DFT results

Compound	Space group	System	Method	Shortest Ar-N distance [Å]	Shortest Ar-Ta distance [Å]	Distance of Ar from the nearest ideal Ta site (a vacated one) [Å]
TaN	P-6m2	Ar trapped at a vacancy of Ta, Ar next to 6 N and 8 Ta	r²SCAN	2.44	2.85	0.00